Computed values

Compound & Space group & System & Functional & Result \\
\hline
LiHgBr3 & C2/m & -0.5% biaxial strain in the (001) plane & rVV10 & lowest optical phonon frequency at Γ (imaginary shown as negative) 14.16 cm⁻¹ \\
tetragonal cadmium diarsenide & #98 & [001] axis strained uniaxially by +1.6% & DFT-r2SCAN & mean atomic volume 25.5 Å^3/atom \\
trigonal ordered Ga0.25In0.75As & #164 & - & HSE12s & mean atomic volume 22.1 Å^3/atom \\
RbKO2 & C2/c & +2.25% uniaxial strain along [001], other dimensions held & DFT (LDA) & calculated minimum direct energy gap 1.943 eV \\